low-density amorphous structure of InGaZnO₄ at 5.53 grams per cubic centimetre, In atom (neighbours O at 2.10, 2.17 and 2.28 Å; nearest metal Zn at 3.33 Å; 2.19 Å from the defect) with the most spin in its sphere at an O vacancy holding one H (charge 0; as H on metal; the missing O was bonded to 2 In and 1 Zn; nearest metals Zn at 1.9 Å, In at 2.2 Å, In at 2.2 Å, In at 3.2 Å and Zn at 3.2 Å) by r2SCAN (remark: not checked against measurements; a learned potential made the glass; it may ionize in a larger cell; this method's Ga and In couplings were 30 to 70% too small in two measured radicals; the isotropic part lacks core polarization; this form is never the stable one in HSE06) → ¹¹⁵In Fermi contact hyperfine coupling 8593 MHz, ¹¹⁵In hyperfine interaction along the principal axis of weakest coupling 8519 MHz, ¹¹⁵In hyperfine interaction along the principal axis of second-strongest coupling 8520 MHz, largest-magnitude principal value of the ¹¹⁵In hyperfine tensor 8740 MHz